DFT results

Formula & Symmetry & Theory & Lowest zone-center optical phonon frequency (negative if imaginary) [cm-1] \\
\hline
tetragonal FePdN2 & I-42d & PET-OMat-S (machine-learned potential) & -31.73 \\